Task: estimate the MACE-MPA-0 (machine-learned potential) result for a neutral interstitial N atom in intermetallic Nb2RuPd5 in Pbam (32-atom simulation cell, with respect to the elemental phases).
Answer: formation energy 0.25 eV

Task: estimate the r²SCAN+SOC result for platinum tin antimonide (Pt7SnSb2) in I4/mmm.
Answer: density of states within about 0.2 eV of the Fermi level 0.227 states/eV per atom

Task: estimate the DFT (r2SCAN) result for the (100) surface plane of thallium copper fluoride (TlCuF3) in I4/mcm (11.9 Å thick film).
Answer: mean distance to the nearest neighbour 2.062 Å, distance between the film's outermost nuclei 11.32 Å and shortest distance between two atoms 1.812 Å

Task: estimate the DFT (r2SCAN) result for the (001) surface plane of intermetallic MgZrRh in Pnma (16.3 Å thick film).
Answer: mean distance to the nearest neighbour 2.625 Å, distance between the film's outermost nuclei 14.59 Å and shortest distance between two atoms 2.455 Å

Q: What does DFT (LDA) give for Ca2SiGeO6 in Fm-3m?
A: The hole mass (harmonic mean over directions) is 0.870 m_e, the shear modulus (Hill average) is 151.4 GPa, the Young's modulus (Hill average) is 372.3 GPa, the highest zone-centre vibration of the computed cell is 926.7 cm⁻¹, the Poisson's ratio (Hill average) is 0.229 and the longitudinal speed of sound in a polycrystal is 9.427 km/s.

Q: What does DFT (r2SCAN) give for LiTiSi2O6 pyroxene?
A: The shortest distance between two atoms is 1.598 Å.

Task: estimate the DFT (r2SCAN) result for Sc2SbTe in R-3m.
Answer: density of states within about 0.2 eV of the Fermi level 0.526 states/eV per atom and mean Fermi velocity 4.804 10⁵ m/s

Task: estimate the r²SCAN+SOC result for a Pb-for-Ga substitution in intermetallic Mg2RhGa in P63/mmc (site fraction 1/8) (remark: doubtful: it includes the strain energy of another functional's geometry).
Answer: substitution energy 1.01 eV

Task: estimate the hybrid DFT (HSE06) result for platinum nickel antimonide (PtNi12Sb3) in P4/mmm.
Answer: density of states within about 0.4 eV of the Fermi level 0.557 states/eV per atom

Q: What does r²SCAN+rVV10 give for a neutral vacant Cl site in CaInClBr2 in Cmcm (30-atom simulation cell, with respect to the elemental phases)?
A: The formation energy is 4.27 eV.

Task: estimate the DFT (r2SCAN) result for lanthanum nitride (LaN2) in C2/c.
Answer: density of states within about 0.2 eV of the Fermi level 0.516 states/eV per atom

Task: estimate the hybrid DFT (HSE06) result for the (0001) surface plane of manganese platinum antimonide (MnPt3Sb8) in R-3 (11.1 Å thick film) (remark: not the ground state).
Answer: density of states within about 0.2 eV of the Fermi level 0.332 states/eV per atom, spin polarisation near the Fermi level 10.46 % and largest spin moment on one atom 3.886 μB

Task: estimate the vdW-DF-cx result for Pb2CdSTe2 in P-3m1.
Answer: hole mass (harmonic mean over directions) 0.554 m_e

Task: estimate the r²SCAN+rVV10 result for chromium gallium selenide (CrGaSe3) in Cmc21.
Answer: hole mass (harmonic mean over directions) 0.554 m_e and largest spin moment on one atom 3.147 μB

Task: estimate the vdW-DF2 result for a Cd-for-Zn substitution (site 1 of 2) in intermetallic MgTiRh4Zn2 in P4/mmm (site fraction 1/8) (remark: doubtful: it includes the strain energy of another functional's geometry).
Answer: substitution energy 1.10 eV

Q: What does DFT (r2SCAN) give for Sb substituting for In in CsCl-type RhIn in Pm-3m (1 in 16)?
A: The substitution energy is 0.99 eV.

Q: What does rev-vdW-DF2 give for hafnium zirconium cobalt arsenide (HfZrCoAs) in P21/m?
A: The calculated band gap is 0.00 eV.

Task: estimate the DFT (PBEsol) result for a neutral vacant O site (6-fold site) in barium hafnium oxide (Ba6HfO8) in Fm-3m (30-site supercell) (remark: doubtful: the moment doesn't fit the electron count, so bands are partly filled on this k-mesh).
Answer: calculated widest gap near the Fermi level 1.562 eV and calculated gap between filled and empty levels 0.000 eV

Task: estimate the HISS result for a Fe-for-Pd substitution in intermetallic Pd2CuAl in I4/mmm (6.25% Fe substitution).
Answer: density of states within about 0.4 eV of the Fermi level 0.218 states/eV per atom, spin polarisation near the Fermi level -7.57 %, net spin moment of the cell 2.559 μB and largest spin moment on one atom 2.885 μB

Q: What does DFT (PBEsol) give for Pb8Se5S in C2/m?
A: The density is 8.723 g/cm³, the mean distance to the nearest neighbour is 2.962 Å, the lattice constant a is 27.75 Å, the lattice constant b is 4.074 Å, the lattice constant c is 7.045 Å and the β of the conventional cell is 94.86 °.

Q: What does hybrid DFT (HSE06) give for the (100) surface plane of intermetallic BaAu2AgGa in I-4m2 (8.9 Å thick film)?
A: The calculated band gap is 0.00 eV.

Task: estimate the DFT (LDA) result for Rb2In2As2O in C2/m (remark: doubtful: it includes the strain energy of another functional's geometry).
Answer: formation energy -0.81 eV/atom

Task: estimate the DFT (PBEsol) result for the (110) surface plane of intermetallic ScHfZn2 in P4/mmm (9.2 Å thick film).
Answer: density of states within about 0.2 eV of the Fermi level 0.982 states/eV per atom

Q: What does DFT (PBEsol) give for a film with its surfaces parallel to the (110) planes of palladium indium antimonide (Pd3In2Sb) (around 12 Å in thickness, indices relative to the ordered structure's axes, outermost In exchanged for Cd)?
A: The mean distance to the nearest neighbour is 2.655 Å, the height between the outermost atoms is 10.29 Å and the distance from a replaced site to the nearest atom of the rest of the film is 2.694 Å.

Task: estimate the MACE-MPA-0 (machine-learned potential) result for the (001) surface plane of intermetallic AuAg in Imma (12.1 Å thick film).
Answer: surface energy 0.83 J/m2

Q: What does HSEsol give for a sheet of In2Ga2SSe3 in Pm (2 layers) (remark: doubtful)?
A: The electron affinity is 4.31 eV.

Q: What does SevenNet-0 (machine-learned potential) give for intermetallic Pd4NiAl5 in P4/mmm?
A: The shear modulus (Hill average) is 21.63 GPa, the Young's modulus (Hill average) is 61.95 GPa, the elastic constant C11 is 155.7 GPa, the elastic constant C12 is 144.9 GPa, the elastic constant C13 is 151.7 GPa and the elastic constant C33 is 179.5 GPa.

Task: estimate the DFT (PBEsol) result for a neutral Pd-on-Br antisite in Rb2PdBr4Cl2 in I4/mmm (36-atom cell, from the pure elements) (remark: doubtful).
Answer: formation energy 0.54 eV

Task: estimate the DFT (PBEsol) result for neutral antisite Ga on the Cu sublattice (4-fold site) in intermetallic YCu2Ga2 in P4/nmm (30-site supercell).
Answer: density of states within about 0.4 eV of the Fermi level 0.425 states/eV per atom

Q: What does MEAM (force field) give for the (11-20) surface plane of intermetallic Pt3Ni4 in R-3m (6.6 Å thick film)?
A: The surface energy is 1.86 J/m2.

Q: What does r²SCAN+D3(BJ) give for Ni2Nb4S8TeSe3 in P1?
A: The density is 5.101 g/cm³, the mean distance to the nearest neighbour is 2.352 Å, the lattice constant a is 6.368 Å, the lattice constant b is 6.643 Å, the lattice constant c is 9.174 Å and the mean distance from Se to its 3 nearest neighbours is 2.521 Å.

Task: estimate the HISS result for Hf3Ir3Co3AlIn2 in Imm2.
Answer: volume 15.9 Å³/atom